First-principles data

A Zr substitutional on Ti in monoclinic Al$_8$Mo$_2$Ti in #8 (1 in 5) was studied in DFT (PBEsol), where its density of states within about 0.4 eV of the Fermi level equals 0.442 states/eV per atom.
Within GAM, cubic IrMn$_3$Si in #198 (remark: doubtful: it includes the strain energy of another functional's geometry) is found to have a formation energy of -0.38 eV/atom.
Within DFT (PBEsol), monoclinic Rh$_3$Ir$_4$Fe in #12 is found to have a volume of 13.6 Å³/atom.
the tetragonal Rh$_4$Sc$_4$Y$_5$ (101) surface in #87 (11.8 Å film) was studied in DFT (PBEsol), where its surface energy equals 1.18 J/m2.
A Li substitutional on Ag in cubic ZnAg$_4$La in #216 (1 in 16) was studied in DFT (PBEsol), where its substitution energy equals -0.33 eV.
Within DFT (PBEsol), tetragonal GaLa$_5$Se$_4$ in #87 is found to have a formation energy of -1.74 eV/atom.
Within HSE03+SOC, the trigonal Mo$_2$Ta$_2$CN (10$\bar{1}$0) surface in #164 (13.4 Å film) is found to have a work function of 3.81 eV.
A W substitutional on Ti in n = 2 Ruddlesden–Popper Ti$_2$Sr$_3$O$_7$ (1 in 4) was studied in DFT (PBEsol) (remark: doubtful: the moment doesn't fit the electron count, so bands are partly filled on this k-mesh), where its net spin moment of the cell equals 0.587 μB and its largest spin moment on one atom equals 0.218 μB.